Computed values

Experimentally, RhBiTe (pyrite type) has a density of 10.61 g/cm³ (298 K, X-ray density). According to r2SCAN meta-GGA, RhBiTe (P213) has a density of 10.30 g/cm³, an energy above competing phases of -73 meV/atom and a cohesive energy of 3.75 eV/atom. According to r²SCAN+rVV10, SnSO4I2 (P4/nmm) has a density of 3.80 g/cm³ and a cohesive energy of 3.74 eV/atom. According to r²SCAN+rVV10, ZnGe4S5 (P3m1) has a density of 4.20 g/cm³, an energy above competing phases of 102 meV/atom and a cohesive energy of 3.66 eV/atom. At the DFT (PBEsol) level, LiHfRh2 (Fm-3m) shows a density of 11.14 g/cm³ and a states at Fermi level of 0.44 per eV per atom. At the r2SCAN meta-GGA level, PtCaSi3 (Cmmm) shows a density of 5.75 g/cm³, an energy above competing phases of 66 meV/atom, a cohesive energy of 4.98 eV/atom and a states at Fermi level of 0.30 per eV per atom. Experimentally, FeS (NiAs type, P63/mmc) has a cohesive energy of 4.14 eV per atom. Experimentally, FeS (mackinawite, P4/nmm) has a density of 4.3 g/cm³ (natural mineral, minor Ni, calculated from X-ray cell). According to r2SCAN meta-GGA, tetragonal iron(II) sulfide (spin-paired calculation) has a density of 4.39 g/cm³, a cohesive energy of 4.12 eV/atom and a states at Fermi level of 0.405 per eV per atom. According to r²SCAN+rVV10, HgCaNa2 (P4mm) has a density of 3.76 g/cm³, an energy above competing phases of 29 meV/atom, a cohesive energy of 1.58 eV/atom and a states at Fermi level of 0.50 per eV per atom. At the r2SCAN meta-GGA level, CuLa3GeO7 (P63) shows a density of 6.54 g/cm³, an energy above competing phases of 47 meV/atom and a cohesive energy of 6.17 eV/atom. At the optB86b-vdW level, SbTe3 (R-3m) shows a density of 6.45 g/cm³ and a states at Fermi level of 0.00 per eV per atom. According to r2SCAN meta-GGA, NbScO3F2 (Pc) has a density of 4.05 g/cm³, an energy above competing phases of 37 meV/atom and a cohesive energy of 6.47 eV/atom. According to DFT (PBEsol), In2Mg2Sr (I4/mmm) has a density of 4.43 g/cm³ and a states at Fermi level of 0.55 per eV per atom. At the r2SCAN meta-GGA level, Sc2RhIr (Fm-3m) shows a density of 9.66 g/cm³, an energy above competing phases of -6 meV/atom, a cohesive energy of 6.27 eV/atom and a states at Fermi level of 0.27 per eV per atom. At the r²SCAN+rVV10 level, RbF3 (I4/mcm) shows a density of 3.44 g/cm³ and a cohesive energy of 2.47 eV/atom. According to r2SCAN meta-GGA, PdSrGe2 (Cmcm) has a density of 6.48 g/cm³, an energy above competing phases of 18 meV/atom, a cohesive energy of 4.08 eV/atom and a states at Fermi level of 0.45 per eV per atom. According to r2SCAN meta-GGA, SnAgTm (P63mc) has a density of 9.51 g/cm³, an energy above competing phases of -93 meV/atom and a states at Fermi level of 0.12 per eV per atom. According to r²SCAN+rVV10, Rb3Ga4AsBr12 (I23) has a density of 4.08 g/cm³ and a cohesive energy of 3.03 eV/atom. At the r2SCAN meta-GGA level, Y5In2As (Cmcm) shows a density of 5.62 g/cm³, an energy above competing phases of 33 meV/atom, a cohesive energy of 4.33 eV/atom and a states at Fermi level of 0.54 per eV per atom. At the r2SCAN meta-GGA level, Sc2CO (R-3m) shows a density of 4.09 g/cm³, a cohesive energy of 6.75 eV/atom and a states at Fermi level of 0.022 per eV per atom. According to r²SCAN+rVV10, Na2LiICl4 (C2/m) has a density of 2.86 g/cm³, an energy above competing phases of 42 meV/atom and a cohesive energy of 2.95 eV/atom. Measurements on Hf2InC (P63/mmc) find a density of 11.57 g/cm³ (theoretical density from lattice parameters). At the r2SCAN meta-GGA level, hafnium indium carbide MAX phase shows a density of 11.42 g/cm³, a cohesive energy of 6.50 eV/atom and a states at Fermi level of 0.23 per eV per atom. According to r²SCAN+rVV10, ZrGa2MgN4 (R3m) has a density of 5.39 g/cm³ and a cohesive energy of 5.23 eV/atom. When LiInTe2 (I-42d) is measured, the density is 4.87 g/cm³ (tetragonal). According to r²SCAN+rVV10, chalcopyrite lithium indium telluride has a density of 4.79 g/cm³, an energy above competing phases of -46 meV/atom and a cohesive energy of 3.07 eV/atom. At the r2SCAN meta-GGA level, K4SeS (I41/amd) shows a density of 2.07 g/cm³, an energy above competing phases of 2 meV/atom and a cohesive energy of 2.76 eV/atom. At the r2SCAN meta-GGA level, Zn2SrGe2O7 (Cmcm) shows a density of 4.57 g/cm³, an energy above competing phases of 14 meV/atom and a cohesive energy of 4.76 eV/atom. At the DFT (PBEsol) level, TcMo2H (P-3m1) shows a density of 10.29 g/cm³ and a states at Fermi level of 0.48 per eV per atom. According to r²SCAN+rVV10, Li2PdH4 (I4/mmm) has a density of 3.20 g/cm³, an energy above competing phases of 24 meV/atom and a cohesive energy of 2.77 eV/atom. According to r²SCAN+rVV10, KAu(SH)2 (C2) has a density of 3.84 g/cm³, an energy above competing phases of 19 meV/atom and a cohesive energy of 3.10 eV/atom. At the r²SCAN+U level, Li6NiCo2O6F3 (P21/c) shows a density of 4.26 g/cm³ and an energy above competing phases of 4 meV/atom. Experimentally, VSbO4 (P42/mnm) has a density of 5980 kg/m³. At the r2SCAN meta-GGA level, VSbO4 (C2) shows a density of 5.24 g/cm³ and a cohesive energy of 5.14 eV/atom. In experiments on NaNH2 (orthorhombic, Fddd), the density is 1.39 g/cm³. According to r²SCAN+D3, NaNH2 (Pmmn) has a density of 1.56 g/cm³ and an energy above competing phases of 6 meV/atom. According to r2SCAN meta-GGA, calcium plumbate (Ca2PbO4) (Pbam) has a density of 6.04 g/cm³, an energy above competing phases of -53 meV/atom and a cohesive energy of 4.98 eV/atom. At the r²SCAN+U level, Li2ZnUO4 (Cm) shows a density of 7.02 g/cm³.